Computed values

FeNi2Pd6 (space group P-3) was studied in r²SCAN, where its net magnetization equals 0.78 μ_B/atom. Within r²SCAN, MnPdAl<sub>2</sub> (space group P4/mmm, No. 123) is found to have a net magnetization of 0.81 μ_B/atom. Ba<sub>7</sub>Au<sub>2</sub>In<sub>2</sub> (space group Cmmm, No. 65) was studied in r²SCAN, where its net magnetization equals 0.04 μ_B/atom. Within r²SCAN, Hf<sub>3</sub>Mn<sub>2</sub>In (space group P4/mmm, No. 123) is found to have a net magnetization of 0.00 μ_B/atom. Within r²SCAN, MnPt<sub>12</sub>Al<sub>3</sub> (space group P4/mmm, No. 123) is found to have a net magnetization of 0.00 μ_B/atom. Within r²SCAN+U+rVV10, Rb<sub>2</sub>Cu<sub>2</sub>Cl<sub>5</sub> (space group Ima2, No. 46) is found to have a net magnetization of 0.07 μ_B/atom. Rb<sub>2</sub>WSCl<sub>5</sub> (space group I4mm, No. 107) was studied in r²SCAN+U+rVV10, where its net magnetization equals 0.00 μ_B/atom. Within r²SCAN, MoPd<sub>12</sub>Ga<sub>3</sub> (space group P4/mmm, No. 123) is found to have a net magnetization of 0.03 μ_B/atom.